adsorbed SiH on Rh(100) | optB88-vdW//rev-vdW-DF2 (remark: the same calculation in rev-vdW-DF2 missed its lab check) | formation energy relative to SiH4(g) and H2(g) -2.40 eV
adsorbed CHCHCCHCH on Ir(100) | rev-vdW-DF2 (remark: this method missed its lab check) | formation energy relative to CH4(g) and H2(g) 3.00 eV